Be17Ta2 in R-3m, neutral B interstitial, 38-atom cell, Be-rich / TM (remark: doubtful: it includes the strain energy of another functional's geometry) / defect formation energy 1.75 eV
In2SbBi in #115, neutral point defect Sb_{In}, 32-atom cell, chemical potentials of the pure elements / DFT (PBEsol) / defect formation energy 1.15 eV
HfNbAu in #129, neutral point defect Hf_{Au}, 24-atom cell, chemical potentials of the pure elements / DFT (PBEsol) / defect formation energy 1.82 eV
Ta3Nb3Pt2 in #155, neutral point defect Pt_{Nb}, 32-atom cell, chemical potentials of the pure elements / HSE06 hybrid DFT (remark: doubtful: it includes the strain energy of another functional's geometry) / defect formation energy -0.57 eV
RaSr2S3 in #164, neutral point defect V_{S} (next to 6 Sr), 24-atom cell, chemical potentials of the pure elements / r2SCAN meta-GGA / defect formation energy 5.37 eV
Sc2ZrGaN in #123, neutral point defect N_{i}, 40-atom cell, chemical potentials of the pure elements / HSE06 hybrid DFT (remark: doubtful: it includes the strain energy of another functional's geometry) / defect formation energy -1.57 eV
MgAu5Cu4 in P4/mmm, neutral Cu vacancy (next to 8 Au and 6 Cu), 40-atom cell, from the pure elements / r²SCAN-L (remark: doubtful: it includes the strain energy of another functional's geometry) / defect formation energy 0.30 eV
In2Ga6P7As in #8, neutral point defect V_{Ga} (site 2 of 4), 32-atom cell, chemical potentials of the pure elements / r2SCAN meta-GGA / defect formation energy 4.09 eV
HfTe in #187, neutral point defect Hf_{i}, supercell size: 36 atoms, chemical potential limit: Te-rich / DFT (PBEsol) / defect formation energy 7.15 eV
NiCuAl3 in #156, neutral point defect V_{Ni}, 30-atom cell, chemical potentials of the pure elements / DFT (PBEsol) / defect formation energy 2.16 eV
Sc8P3Te3S in #166, neutral point defect P_{i}, 30-atom cell, chemical potentials of the pure elements / HSE06 hybrid DFT (remark: doubtful: it includes the strain energy of another functional's geometry) / defect formation energy -3.79 eV
FeCo3Al2 in #123, neutral point defect V_{Co} (14-fold site), 24-atom cell, chemical potentials of the pure elements / rVV10 (remark: doubtful: it includes the strain energy of another functional's geometry) / defect formation energy 1.33 eV